TiNiAl₂ [P4/mmm, #123], (110) surface, 10.0 Å film by DFT-r2SCAN → electron work function 4.47 eV
Zr2Fe3Ge [P63/mmc], Al substituting for Ge, 1 in 6 by PBEsol+DMFT → long-time d-shell moment in the paramagnet (maximum over sites) 1.175 Bohr magnetons, max. instantaneous d moment 2.089 Bohr magnetons
YAuSi, slab cut parallel to the (001) plane, about 12 Å thick (on the ordered crystal's own axes), with La for the outermost Y by DFT-PBEsol → average distance from each atom to its closest neighbor 2.704 Å, thickness between the outermost atoms 10.89 Å, minimum distance d_min from a substitution site to any atom in the rest of the slab 3.052 Å
FeRh4Si2 [R-3m], (10-11) surface, 3.5 Å film by vdW-DF-C09 → electronic DOS in a window of about ±0.2 eV centered on the Fermi energy 0.766 states/eV per atom, largest on-site spin moment 3.086 Bohr magnetons
kotulskite (palladium monotelluride), zirconium replacing palladium (Zr_Pd), 1 in 16 by optB88-vdW → electronic DOS in a window of about ±0.4 eV centered on the Fermi energy 0.568 states/eV per atom
Hf2ZrSiC4 [P3m1], (11-20) surface, 5.2 Å film by HSE12s → electron affinity χ 2.82 eV
Ti₈Al₄CN₃ [P-3m1, #164] by DFT-PBEsol → electronic DOS in a window of about ±0.4 eV centered on the Fermi energy 0.432 states/eV per atom
Pd3Ag2Al [C2/m], neutral Ag vacancy (site 2 of 3), 36-atom cell by DFT (LDA) → electronic DOS in a window of about ±0.4 eV centered on the Fermi energy 0.272 states/eV per atom
TiCo₄Cu [F-43m, #216], neutral copper vacancy (V_Cu), 24-atom cell by DFT-PBEsol → electronic DOS in a window of about ±0.4 eV centered on the Fermi energy 1.253 states/eV per atom, spin polarisation in the vicinity of the Fermi level -50.05 %, net spin magnetisation per cell 16.05 Bohr magnetons, largest on-site spin moment 1.182 Bohr magnetons
CsB3H3 [Fm-3m], neutral Cs interstitial, 28-atom cell, from the pure elements by DFT-PBEsol → E_f 3.82 eV
Sc₃Se₂S₂ [C2/m, #12], (110) surface, 3.5 Å film by DFT-PBEsol (remark: doubtful: a missing or small moment may come from starting with too little spin, or none) → electronic DOS in a window of about ±0.2 eV centered on the Fermi energy 0.860 states/eV per atom
SrCaSi4 [I-4m2], (100) surface, 6.5 Å film by r2SCAN+SOC (remark: doubtful: it includes the strain energy of another functional's geometry) → specific surface energy 0.88 J m-2
ZrMo₃S₅Te₃ [P3m1, #156], neutral antisite tellurium on the sulfur sublattice (Te_S) (site 2 of 5), 36-atom cell, from the pure elements by r2SCAN+D3(BJ) → E_f 0.79 eV
Rh₂Cu [P-3m1, #164], neutral antisite copper on the rhodium sublattice (Cu_Rh), 27-atom cell, Rh-rich by r2SCAN+D3(BJ) → E_f 0.01 eV
BaCa₂P₂ [P-3m1, #164], (10-11) surface, 3.6 Å film by DFT-PBEsol → ionization potential 3.24 eV
AgAuSn [F-43m], (110) surface, 13.6 Å film by r2SCAN+SOC → electronic DOS in a window of about ±0.2 eV centered on the Fermi energy 0.430 states/eV per atom
In4AlAs3Sb2 [Cm] by DFT-r2SCAN → ΔHf -0.34 eV atom⁻¹
GaAlS2Se [Cm], (010) surface, 9.3 Å film by PET-OMat-S+D3(BJ) (machine-learned potential) (remark: doubtful: the cells may differ in a second way, such as a distortion that only some of them made, so their differences needn't come from the stated change) → specific surface energy 0.62 J m-2
Hf₃Pb [Pm-3m, #221] by DFT (LDA) → electronic DOS in a window of about ±0.4 eV centered on the Fermi energy 1.092 states/eV per atom
Rh2O3(II)-type ferric oxide, silicon replacing oxygen (Si_O) (site 1 of 2), 1 in 24 by r2SCAN+rVV10 → net spin magnetisation per cell 70 Bohr magnetons, largest on-site spin moment 3.935 Bohr magnetons
Ti₃CN₂ [Cmcm, #63] by DFT-PBEsol → atomic volume 9.5 Å³ per atom
Fe₂Rh₆B [Fm-3m, #225] by DFT-r2SCAN → stiffness matrix element C44 109.9 GPa, largest on-site spin moment 3.562 Bohr magnetons, Hill-averaged Poisson ratio 0.314, longitudinal sound velocity vl (polycrystalline) 5.971 km s⁻¹, polycrystalline transverse sound velocity 3.107 km s⁻¹, elastic-constant Debye temperature TD 439.1 K
TaTi₂O₆ [P4₂/mnm, #136], chlorine replacing oxygen (Cl_O) (site 1 of 2), 1 in 24 by DFT-r2SCAN → a-axis length 4.733 Å, cell parameter along the c axis 9.091 Å, ⟨d⟩ from the doped site to its 3 NNs 2.374 Å, lattice volume change on a per-atom basis 2.978 %
cubic BaNbO₃ by WC → electronic DOS in a window of about ±0.4 eV centered on the Fermi energy 0.285 states/eV per atom
VWPd₄ [P4/mmm, #123], (101) surface, 10.6 Å film by r2SCAN+rVV10 (remark: doubtful) → electron work function 4.56 eV
Mn6GaGe [P-6m2], Fe substituting for Mn (site 2 of 2), 1 in 18 by DFT-HSE06 (remark: doubtful: it includes the strain energy of another functional's geometry) → substitutional energy -2.20 eV
Hf6TeS [I222] by DFT-PBEsol → atomic volume 19.9 Å³ per atom
Sc₄IrCu₂In [R-3m, #166], (11-20) surface, 4.6 Å film by DFT-HSE06 → electron work function 3.42 eV
CdHgZnSe3 [P3m1], neutral Se-on-Hg antisite (site 1 of 2), 36-atom cell, from the pure elements by DFT (LDA) → E_f 1.64 eV
hexagonal YGaO₃ [P6₃cm, #185], selenium replacing gallium (Se_Ga), 1 in 6 by HLE17 → net spin magnetisation per cell 1.008 Bohr magnetons
Ba3Pb5 [Cmcm], Ag substituting for Pb (11-fold site), 1 in 20 by DFT-HSE06 → electronic DOS in a window of about ±0.4 eV centered on the Fermi energy 0.456 states/eV per atom
Cr₃Al₄ [I4/mmm, #139], (100) surface, 4.5 Å film by AM05 (remark: doubtful) → theoretical band gap Eg 0.00 eV